We ran PBEsol on NbWFe2Co8 intermetallic (P-4m2) (biaxially strained by +0.75% in the (100) plane) and found that its net spin moment is 1.0 μ_B/atom.
When actinium ruthenium cobalt oxide (AcRuCoO6) (P312) (biaxially strained by -1% in the (10-10) plane) is calculated with r2SCAN, the net spin moment is 0.2 μ_B/atom.
We ran HSE06 on zircon gadolinium vanadate ([001] axis strained uniaxially by -0.8%) and found that its net spin moment is 1.2 μ_B/atom.
Experiment gives unstrained YCo2 (amorphous) a saturation moment per atom of 1.07 μB (approximate, moment per Co atom). We ran mBEEF on cubic Laves phase YCo2 (Fd-3m) (+1.6% biaxial strain in the (111) plane, other dimensions held) and found that its net spin moment is 0.6 μ_B/atom.
When vanadium tungsten sulfide (V3WS6) (R3) (fixed Nb3WS6 cell) is calculated with r2SCAN, the net spin moment is 0.4 μ_B/atom.
When Rb2MnI6 (Fm-3m) is calculated with HSEsol, the net spin moment is 0.3 μ_B/atom.
We ran rSCAN on Mn2CoAl3 intermetallic (P4/mmm) (biaxially strained by +1.5% in the (001) plane) and found that its net spin moment is 0.8 μ_B/atom.
We ran PBEsol on Mn7Pb (Fm-3m) (on the lattice of Mn7Ge) (remark: doubtful) and found that its net spin moment is 0.8 μ_B/atom.
We ran rev-vdW-DF2 on Mn2GeBr6 (P-31c) and found that its net spin moment is 1.1 μ_B/atom.
We ran r²SCAN+rVV10 on cubic perovskite potassium manganese chloride (biaxially strained by -1% in the (111) plane) and found that its net spin moment is 0.0 μ_B/atom.
We ran PBEsol on barium ytterbium nickel oxide (BaYb2NiO5) (Immm) (+1.5% uniaxial deformation along [001], cell otherwise fixed) (remark: 4f moments left out) and found that its net spin moment is 0.1 μ_B/atom.
We ran HSE06 on Co2Ag (I4/mcm) (on the lattice of Co2Cu) and found that its net spin moment is 1.2 μ_B/atom.